| Crystal | Symmetry | System | Functional | Result |
|---|---|---|---|---|
| tetragonal HgLi₂SiSe₄ | No. 111 | carriers: holes, per-atom: 0.05 | r2SCAN meta-GGA | superconducting temperature with 0.05 holes per atom in r2SCAN 1.4 K; superconducting temperature by anisotropic theory with 0.05 holes per atom in r2SCAN 1.6 K; electron-phonon coupling λ with 0.05 holes per atom in r2SCAN 0.53; logarithmic mean energy of the phonons that couple with 0.05 holes per atom in r2SCAN 10.0 meV |
| monoclinic Nb₃TiAg₈Sr₃O₁₃ | No. 5 | - | r2SCAN+rVV10 | bulk modulus 126 GPa |
| NaLi2Ga | Fm-3m | - | r2SCAN meta-GGA | width of the hyperbolic range of photon energy 0.00 eV; chroma C* 36; lightness L* 74; redness a* 35; yellowness b* 7; least plasma energy over polarisations 5.92 eV |
| tetragonal ordered LiZnGaAs₀.₅P₁.₅ | No. 115 | - | HSE06 hybrid DFT | calculated least direct gap 1.55 eV; density 4.15 g/cm³; energy above competing phases 48 meV/atom |